{"compound": "β-Si₃N₄", "system": "platinum-for-silicon substitution, spin-1/2 center with charge -3 and roughly C1 symmetry", "method": "HSE06", "total spin population on the N atoms [electrons]": 0.33, "total spin population on the Pt atoms [electrons]": 0.60, "total spin population on the Si atoms [electrons]": 0.07}
{"compound": "ZnO", "system": "nitrogen-zinc pair (N_{O}–Znᵢ), spin-1/2 center with charge +2 and roughly C1 symmetry", "method": "DD-PBE0 on HSE06 geometries", "total spin population on the N atoms [electrons]": 0.72, "total spin population on the O atoms [electrons]": 0.19, "total spin population on the Zn atoms [electrons]": 0.09}